First-principles data

When Ca$_{6}$AlN$_{5}$ [P6$_{3}$/mcm, no. 193] is calculated with HSE06 + spin-orbit coupling, the intrinsic carrier density at 900 K is 1.4e+16 cm⁻³.
We ran r2SCAN on Sm$_{3}$CuSiS$_{7}$ [P6$_{3}$, no. 173] and found that its highest phonon frequency ω$_{max}$ is 571 cm⁻¹, its highest long-wavelength LO phonon frequency ω$_{LO}$ is 570 cm⁻¹, its ⟨ω$_{ph}$⟩ is 220 cm⁻¹, its Debye temperature from the mean phonon frequency is 421 K, its maximum phonon gap is 95 cm⁻¹ and its zero-point energy is 40.9 meV per atom.